CsK3(110) (No. 123), 15.1 Å thick film by DFT (PBEsol) => work function 2.3 eV
W3Ge2Si4(001) (No. 12), 13.7 Å thick film by PBE+SOC => work function 4.3 eV
full-Heusler Co2ZrGa(110), 4.2 Å thick film by r2SCAN meta-GGA (remark: doubtful) => work function 3.9 eV
Ni2GeSi (Pmm2), (110) surface, 9.1 Å film by DFT (PBEsol) => work function 4.6 eV
GaAl2Sb3(010) (No. 44), 6.5 Å thick film by r2SCAN meta-GGA => work function 4.9 eV
W2Ag (Fmmm), (001) surface, 6.9 Å film by r2SCAN+rVV10 => work function 5.8 eV
MoRu (P-6m2), (11-20) surface, 4.1 Å film by optB88-vdW => work function 4.1 eV
CoWP(010) (No. 62), 7.4 Å thick film by rev-vdW-DF2 => work function 5.1 eV
WP (tungsten phosphide) (No. 187), (11-20)-oriented surface, 8.0 Å thick film by revPBE => work function 4.4 eV
CoPtSi2, (010)-oriented film, around 12 Å in thickness, indices relative to the ordered structure's axes, outermost Pt exchanged for Ir by r2SCAN meta-GGA => work function 4.9 eV
TiHfCN(110) (No. 123), 8.9 Å thick film by r2SCAN meta-GGA => work function 3.1 eV
CoAuSb4(110) (No. 10), 12.7 Å thick film by DFT (PBEsol) => work function 4.7 eV
TiSiGe (F222), (110) surface, 8.5 Å film by r2SCAN meta-GGA => work function 4.0 eV
NiAgCu2(100) (No. 119), 7.4 Å thick film by r2SCAN+rVV10 => work function 4.6 eV
alpha-molybdenum disilicide(001) (No. 139), 3.9 Å thick film by DFT-LDA => work function 4.5 eV [expt.: MoSi2 (I4/mmm): work function 4.73 eV]
FeB-type HfSi (Pnma), (100) surface, 6.8 Å film by r2SCAN meta-GGA => work function 2.8 eV